When a neutral vacancy on the Mg sublattice (V_Mg) in trigonal MgZn2O3 [P-3m1] (pure-element reservoirs, 24-atom supercell) is calculated with DFT-LDA (remark: doubtful: it includes the strain energy of another functional's geometry), the E_f is 6.9 eV.
When Ti4Ga2CN [P-3m1] is calculated with AM05, the electronic DOS in a window of about ±0.4 eV centered on the Fermi energy is 0.407 states/eV per atom.
We ran PBE0@PBE on a two-dimensional structure of Sn5GeS6 (remark: doubtful) and found that its VBM depth below vacuum is 5.1 eV.
We ran PBEsol+DMFT on tetragonal Co4Fe3Ni [P-4m2] and found that its calculated band gap is 0.0 eV.
We ran PET-MAD-S 1.6 (machine-learned potential) on a neutral Te vacancy (site 3 of 3) in Cd8S5Te3 [Cm] (32-atom cell, from the pure elements) and found that its E_f is 2.3 eV.
We ran HISS on the rhombohedral MgLa2HfO6(11-20) surface [R-3] (film thickness 5.7 Å) and found that its calculated band gap is 5.5 eV.
We ran mBEEF on the hexagonal ScMoC2(11-20) surface [P63/mmc] (film thickness 7.8 Å) and found that its electronic DOS in a window of about ±0.2 eV centered on the Fermi energy is 0.526 states/eV per atom.
When a Si-on-Ge substitution (Si_Ge) in hexagonal Bi2Ge3O9 [P63/m] (substituted fraction x = 1/6) is calculated with DFT-LDA, the calculated widest band gap in the vicinity of the Fermi level is 3.137 eV and the calculated energy separation between the highest filled and lowest empty states is 3.137 eV.
When monoclinic NiAu5 [C2/m] is calculated with DFT (PBEsol), the Debye temperature (elastic) is 171.7 K.
We ran r2SCAN meta-GGA on hexagonal TaW2 [P63/mmc] and found that its cell volume per atom is 17 Å^3/atom.
We ran DFT (PBEsol) on the (100) surface of La5CoAu2 [Pbam] (9.0 Å film) and found that its vacuum work function is 2.7 eV.
In experiments on AlSb (F-43m), the band gap is 1.58 eV (sphalerite, 300 K, indirect). When cubic aluminum antimonide [F-43m] is calculated with AM05, the calculated widest band gap in the vicinity of the Fermi level is 1.213 eV and the calculated energy separation between the highest filled and lowest empty states is 1.213 eV.
When OsOCl2 [Immm] is calculated with r2SCAN+D3(BJ) (remark: doubtful), the electronic DOS in a window of about ±0.4 eV centered on the Fermi energy is 0.247 states/eV per atom.
When a B-on-C substitution (B_C) in hexagonal Y2CN2O2 [P63/mmc] (substituted fraction x = 1/6) is calculated with optB88-vdW (remark: doubtful: it includes the strain energy of another functional's geometry), the substitutional energy is 0.5 eV.
We ran revTPSS on a neutral vacancy on the O sublattice (V_O) (4-fold site) in A-type promethium oxide (oxygen-rich, 30 atoms/cell) (remark: doubtful: it includes the strain energy of another functional's geometry) and found that its E_f is 6.4 eV.
When Ti substituting for Nb in NbNiB [P-62m] (1 in 9) is calculated with r2SCAN meta-GGA, the substitutional energy is -0.3 eV.
We ran r2SCAN meta-GGA on a neutral vacancy on the Hf sublattice (V_Hf) in triclinic Mg2HfGa5 [P-1] (pure-element reservoirs, 32-atom supercell) (remark: doubtful) and found that its E_f is 1.8 eV.
When the (100) surface of FrCuO2 [Cmcm] (5.5 Å film) is calculated with HSE06 hybrid DFT, the E_surf is 0.1 J/m2.
We ran DFT (PBEsol) on a neutral vacancy on the C sublattice (V_C) in tetragonal NaBa4CuC2O10 [I-42m] (pure-element reservoirs, 36-atom supercell) and found that its E_f is 6.5 eV.
When a C-on-N substitution (C_N) (site 1 of 2) in orthorhombic calcium silicon nitride [Pna21] (substituted fraction x = 1/16) is calculated with BLYP (remark: doubtful: it includes the strain energy of another functional's geometry), the substitutional energy is 3.9 eV.
When a neutral vacancy on the Ti sublattice (V_Ti) in monoclinic Hf3NbTi2C6 [C2/m] (24-atom simulation cell) is calculated with HSEsol, the electronic DOS in a window of about ±0.4 eV centered on the Fermi energy is 0.252 states/eV per atom.
We ran DFT (PBEsol) on the tetragonal Ba2CoN2(001) surface [I4/mmm] (film thickness 12.7 Å) and found that its net spin moment is 0.2 μB/atom.
When a S-on-O substitution (S_O) (next to 2 Fe) in trigonal Ba3ZrFe2O9 [P-3m1] (x_S = 11.1%) is calculated with r2SCAN meta-GGA, the lattice constant a is 5.822 Å, the unit cell dimension c is 7.118 Å, the average of the 2 shortest interatomic distances from the doping site is 2.317 Å and the ΔV_atom/V_atom is 7.833 %.
When the neutral Ne interstitial (Ne_i) in hexagonal Mg3Pt3In2 [P63/mcm] (32-atom simulation cell) is calculated with r2SCAN-L, the electronic DOS in a window of about ±0.4 eV centered on the Fermi energy is 0.337 states/eV per atom.